1. LiIn2Te3I (Cm): r²SCAN+rVV10 volume 35.6 Å³ per atom
2. Ti3ZnAl (I4mm): DFT-r2SCAN volume 16.2 Å³ per atom
3. ErOCl (R-3m): r²SCAN+rVV10 volume 18.5 Å³ per atom
4. MoTe4Br (P-1): r²SCAN+rVV10 volume 30.5 Å³ per atom